{"compound": "amorphous SiO2 with 4.1 OH per nm²", "system": "band of the rock of SiH3 bonded to O (2 modes per cell) at the reacting site before the step O-H* + O-SiH3* → (O)2SiH2* + H2 (earlier: SiH3(NiPr2) binds at O-H and loses NiPr2 as HNiPr2), 1.5 nm² cell", "method": "PBEsol", "remark": "not checked against measurements; one small patch, and a learned potential made the glass; less sure, as it couples to atoms that were held; rough, from few k-points", "total in-plane IR intensity per cell (both components added) [km/mol]": 120}
{"compound": "Si(100)-(2×1):H with one H bonded to each Si of every dimer", "system": "band of the Si-H stretch of SiH bonded to three Si (2 modes per cell) at the reacting site before the step Si-H* + SiMe3Cl → Si-SiMe3* + HCl, cell area 1.2 nm²", "method": "r²SCAN+rVV10", "remark": "not checked against measurements; this method's intensities are noisy on Si and Ge, and weak ones by twofold or more", "surface-normal component of the infrared intensity per cell [km/mol]": 37}